DFT results

amorphous Si88B12 oxynitride with 42% N by r²SCAN with HSE06's shift (remark: a learned potential made the glass) -> theoretical Tauc optical gap 5.18 eV, refractive index n at λ = 633 nm 1.672
amorphous Si53Al25Zn22 oxide by r²SCAN+rVV10 (remark: a learned potential made the glass) -> mass density 2.928 g/cc, elastic modulus (E) 82.5 GPa, mean cation coordination number 4.13, bond length (mean) 1.753 angstrom, ΔE_form -2.77 eV atom⁻¹
amorphous Ge27Si5Se47Te21 by r²SCAN+rVV10 (remark: a learned potential made the glass) -> mass density 4.384 g/cc, elastic modulus (E) 16.7 GPa, CN_avg 2.64, bond length (mean) 2.446 angstrom, ΔE_form -0.158 eV atom⁻¹
amorphous Te0.57Se0.38Ge0.05 by r²SCAN with HSE06's shift (remark: a learned potential made the glass) -> refractive index n at λ = 1550 nm 4.084
amorphous Se0.72Sb0.19As0.09 by DFT (r2SCAN) (remark: a learned potential made the glass) -> static k value 19.6
amorphous S-Ge-Te (30 at.% Ge and 20 at.% Te, balance S) by r²SCAN with HSE06's shift (remark: a learned potential made the glass) -> refractive index n at λ = 1550 nm 2.483
amorphous yttrium zirconium oxynitride (Y0.86Zr0.14O0.974N0.398) by DFT (r2SCAN) (remark: a learned potential made the glass) -> static k value 22.8
amorphous Hf79Ba21 oxide by DFT (r2SCAN) (remark: a learned potential made the glass) -> static k value 17.4
amorphous InGaZnOx (In:Ga:Zn = 57:32:11) by r²SCAN with HSE06's shift (remark: a learned potential made the glass) -> refractive index n at λ = 633 nm 2.047
amorphous Ta0.45Sc0.31Zr0.24O2.07 by DFT (r2SCAN) (remark: a learned potential made the glass) -> static k value 19.7
amorphous As0.37S0.32Ge0.31 by r²SCAN+rVV10 (remark: a learned potential made the glass) -> mass density 4.012 g/cc, elastic modulus (E) 33.2 GPa, CN_avg 2.97, bond length (mean) 2.389 angstrom, ΔE_form -0.0643 eV atom⁻¹
amorphous silicon-carbon-nitrogen-hydrogen (16 at.% Si, 19 at.% C, 19 at.% N and 46 at.% H, mass density 2.054 g cm⁻³) by DFT (r2SCAN) (remark: a learned potential made the glass) -> static k value 5.55
amorphous Ge0.39Ba0.37Si0.24O1.63 by r²SCAN with HSE06's shift (remark: a learned potential made the glass) -> theoretical Tauc optical gap 5.01 eV, refractive index n at λ = 633 nm 1.716
amorphous Si0.63Ge0.26Nb0.11O2.06 by r²SCAN+rVV10 (remark: a learned potential made the glass) -> mass density 2.837 g/cc, elastic modulus (E) 56.9 GPa, mean cation coordination number 4.12, bond length (mean) 1.690 angstrom, ΔE_form -2.63 eV atom⁻¹
amorphous Sn0.44Al0.34In0.22O1.72 by r²SCAN+rVV10 (remark: a learned potential made the glass) -> mass density 5.656 g/cc, elastic modulus (E) 134 GPa, mean cation coordination number 5.39, bond length (mean) 2.015 angstrom, ΔE_form -2.21 eV atom⁻¹
amorphous Ga24Ge5Sb5Se66 by r²SCAN with HSE06's shift (remark: a learned potential made the glass) -> refractive index n at λ = 1550 nm 2.682
amorphous silicon aluminum oxynitride (Si0.53Al0.47O0.81N0.637) by r²SCAN+rVV10 (remark: a learned potential made the glass) -> mass density 2.930 g/cc, elastic modulus (E) 173 GPa, mean cation coordination number 4.17, bond length (mean) 1.765 angstrom, ΔE_form -2.18 eV atom⁻¹
amorphous Hf0.7Y0.22Sr0.08O1.81 by r²SCAN+rVV10 (remark: a learned potential made the glass) -> mass density 8.178 g/cc, elastic modulus (E) 121 GPa, mean cation coordination number 6.46, bond length (mean) 2.196 angstrom, ΔE_form -3.75 eV atom⁻¹
Fe0.42B0.26Co0.2Hf0.12 glass by DFT (r2SCAN) (remark: a learned potential made the glass) -> mass density 8.960 g/cc, CN_avg 11.8, bond length (mean) 2.491 angstrom, ΔE_form -0.106 eV atom⁻¹
amorphous Al0.59Si0.24Li0.17O1.45 by r²SCAN with HSE06's shift (remark: a learned potential made the glass) -> theoretical Tauc optical gap 5.86 eV, refractive index n at λ = 633 nm 1.606
amorphous Ta0.57Ti0.43O2.29 by r²SCAN+rVV10 (remark: a learned potential made the glass) -> mass density 6.308 g/cc, elastic modulus (E) 95.9 GPa, mean cation coordination number 5.62, bond length (mean) 1.942 angstrom, ΔE_form -3.12 eV atom⁻¹
amorphous boron-nitrogen-hydrogen (49 at.% B, 21 at.% N and 30 at.% H, mass density 2.651 g cm⁻³) by DFT (r2SCAN) (remark: a learned potential made the glass) -> static k value 10.1
amorphous Se0.54Ge0.24Te0.22 by DFT (r2SCAN) (remark: a learned potential made the glass) -> static k value 13.1
amorphous Se0.584As0.2S0.146Ge0.07 by hybrid DFT (HSE06) (remark: a learned potential made the glass) -> theoretical band gap excluding tail states 2.33 eV